First-principles data

W-Mo-Co compound WMo₃Co₄ (P6̄m2) / PBE / calculated density: 11.04 g/cc / mean nearest-neighbour distance: 2.619 angstrom / lattice parameter a: 2.702 angstrom / c: 16.84 angstrom / ⟨d⟩ from the Co site to its 12 NNs: 2.661 angstrom
GeSb2S4, sheet / r2SCAN / calculated smallest direct gap: 0.520 eV
B20 RuSi, (001) in-plane biaxial strain of +0.75% / r2SCAN / frequency of the lowest Γ-point optical mode (negative values denote imaginary frequencies): 164.8 cm⁻¹
MoSeTe (P6̄m2), (0001) in-plane biaxial strain of -3% / LDA (remark: without LO-TO splitting) / top zone-centre optical mode: 347 cm⁻¹
Ga₂In₅PAs₆ (R3m) / GFN1-xTB (tight binding) (remark: without LO-TO splitting) / top zone-centre optical mode: 348 cm⁻¹
Fe-Co-Ni compound FeCo₄Ni (P3m1) / SevenNet-0 (machine-learned potential) / Voigt–Reuss–Hill shear modulus: 61.53 GPa / E_VRH: 159.5 GPa / stiffness matrix element C11: 201.8 GPa / stiffness matrix element C12: 95.96 GPa / stiffness matrix element C13: 71.21 GPa / stiffness matrix element C33: 304.8 GPa
SnGe₂S₃ (Cm) / r2SCAN / effective mass of electrons: 0.54 m_0
Ba2TiSnO6 (P4/mmm), +0.5% biaxial strain in the (001) plane / CHGNet 0.3.0+D3(BJ) (machine-learned potential) / E_strain: 0.592 meV per atom / mean biaxial stress (tension positive): 1.366 GPa